crystal  space group  system  theory  remark  result
Fe4Pd5  I4/mmm  -  PET-OMat-S (machine-learned potential)  doubtful: the cell is unstable against strain in DFT  K0 151 GPa
ScV₂B₆  P6/mmm, No. 191  (101̄0) surface plane, 18.1 Å slab  HSEsol  -  E_vac − EF 5.6 eV
HgZnSeTe  Pmn2₁, No. 31  (100) surface plane, 8.5 Å slab  N12-SX  doubtful: this k-mesh is coarse for a metal  electron affinity (EA) 3.7 eV
Ca3Co4Ga2  C2/m  (010) surface, 4.1 Å film  PBEsol  -  magnetic moment 0.5 μB per atom
SrPd₂P₄  I4/mmm, No. 139  -  PBEsol  -  volume 19 Å³ per atom
Hf₃Ti₇Ga₃Sb₃  P6̄2m, No. 189  Vac_Sb⁰, supercell size: 32 atoms, reference: pure elements  PET-OMAD-S (machine-learned potential)  -  defect formation energy 3.3 eV
Zr4Mo4CN7  Pm  neutral N interstitial, 32-atom cell, from the pure elements  GAM  doubtful: it includes the strain energy of another functional's geometry  defect formation energy 0.9 eV
TiW₄  I4/m, No. 87  -  LDA  doubtful: it includes the strain energy of another functional's geometry  formation energy from the elements -0.1 eV per atom
ScZr₃N₄  Pm3̄m, No. 221  -  rev-vdW-DF2  -  computed bandgap energy 0.0 eV
CsLu2Br7  Cmmm  -  PBEsol  -  K0 31 GPa
HfTiMn4  F-43m  neutral Mn-on-Hf antisite, 24-atom cell, from the pure elements  PET-OMat-S (machine-learned potential)  -  defect formation energy 1.2 eV
ZrTaSn₂S₈  P2/m, No. 10  Snᵢ⁰, supercell size: 24 atoms, reference: pure elements  HSE06+D3(BJ)  doubtful: it includes the strain energy of another functional's geometry  defect formation energy 0.8 eV
Hf₃Ti₂Se₉Te  P3m1, No. 156  Te_Ti⁰ (next to 6 Se), supercell of 45 atoms  r2SCAN+D3(BJ)  -  mean radial shift ⟨Δr⟩ of the defect's first neighbours (negative if inward) 0.148 angstrom; maximum host-atom displacement 0.153 angstrom
CdHg2SeO6  P-1  (001) surface, 13.9 Å film  r2SCAN+rVV10  -  electron affinity (EA) 5.9 eV
Zr4C2TeSe  P-6m2  (11-20) surface, 8.7 Å film  PBEsol  -  E_vac − EF 3.7 eV
Pd₂AuIn₂  P4/mbm, No. 127  (100) surface plane, 3.7 Å slab  PBEsol  -  electronic density of states near the Fermi level (within about 0.2 eV) 0.699 states/eV per atom